Simulation summary

| compound | space group | functional | electron effective mass m* [m₀] |
|---|---|---|---|
| CdAlBiTe | R3m | mBJ | 0.05 |
| PbCdBr2I2 | C2/m | r2SCAN+rVV10 | 0.38 |
| Cs2P2SO5 | Imm2 | GGA-PBEsol | 0.68 |
| CuCdGaS3 | Cm | r²SCAN | 0.14 |